HSE06 on r2SCAN geometries run on amorphous In-Ga-Zn-O (In:Ga:Zn = 1:3:2), Ga atom (bonded to 5 O; 3.98 Å from the defect) at interstitial H (charge -1; as H on metal; nearest metals Zn at 1.8 Å, In at 1.8 Å, Ga at 2.6 Å, Zn at 2.9 Å and Zn at 3.0 Å) (remark: such values missed their lab check; a learned potential made the glass; usually not the lowest form at this charge) finished: quadrupole coupling C_Q of ⁷¹Ga = -15.2 MHz
B3LYP-D4/C-PCM run on OH⁻-mediated Si–O bond scission in the SiO2 model cluster Si(OH)3-OSiH3 in water, no further explicit waters, etchant at 1 mol/L, associative path (remark: this method missed its lab check; with so few waters the separated reactants lie too high, so the etchant seems too reactive) finished: Gibbs energy rise at 25 °C (between the two points that set ωB97M-V's barrier) = 67.3 kJ/mol